[DD-PBE0 on HSE06 geometries] ordered Hf0.5Zr0.5O2 (Pc, No. 7), W–Y defect pair (W(Hf)–Y(Hf)), polar orthorhombic phase, Hf and Zr in alternate (001) planes, charge 0, spin 1/2, about C1 symmetry, nucleus: Zr with 7 O at 2.02 to 2.27 Å, 3.41 Å from the atom with the most spin (remark: hardly checked against measurements for such a metal; the isotropic part lacks core polarization): b(⁹¹Zr) (axial hf coupling, A∥ = a + 2b) = -0.76 MHz
[HSE06] m-ZrO2, Cl–N defect pair (Cl(O)–N(O)), charge -1, spin 1/2, on the O site with 4 Zr at a mean 2.21 Å and the O site with 3 Zr at a mean 2.09 Å, about C1 symmetry, nucleus: Zr with 7 O at 2.06 to 2.28 Å, 3.11 Å from the atom with the most spin (remark: hardly checked against measurements for such a metal; the orbital term is left out, and may be large; the isotropic part lacks core polarization): b(⁹¹Zr) (axial hf coupling, A∥ = a + 2b) = -6.81 MHz